First-principles data

Q: What does optB88-vdW//r²SCAN+rVV10 give for the reaction NH2* + BuCCH → C6H9* + NH3 (BuCCH = 1-hexyne) on amorphous Si3N4, surface groups: 4.3 NH2/nm² + 4.3 NH/nm² (1.16 nm² cell) (remark: r2SCAN+rVV10 missed its lab check on barriers; its edge-sharing tetrahedra may be unusually reactive; one patch of a glass that a learned potential made; the slab has a lower form)?
A: The activation barrier (from the adsorbed state) is 1.90 eV and the transition-state energy (relative to the separated reactants) is 1.03 eV.